{"compound": "the reaction N2H4* + O* → NH2NH* + OH* on Ru(10-15)", "method": "optB88-vdW//rev-vdW-DF2", "remark": "not checked against measurements", "surface reaction energy ΔE, each adsorbate in its own cell [eV]": -0.14}
{"compound": "Mo(110) (clean surface)", "system": "reaction Mo(NtBu)2(NMe2)2 → Mo(NtBu)2(NMe2)* + NMe2* (Mo(NtBu)2(NMe2)2 = bis(tert-butylimido)bis(dimethylamido)molybdenum) at a full inhibitor layer of ethanol (bound by EtOH → C2H5O* + ½ H2; 5.9 per nm²), less one molecule per cell,, 1.54 nm² supercell", "method": "rev-vdW-DF2//r2SCAN+rVV10", "remark": "not checked against measurements; a product has no bond to the surface, and might desorb; the inhibitors move aside, over an unknown barrier; the reference layer relaxed to a lower form", "reaction energy to the adsorbed products, relative to the separated reactants [eV]": 0.33}